## rhombohedral TiMoAl10 (#148)
DFT-PBE results
DOS within ~0.4 eV of EF: 0.397 states/eV per atom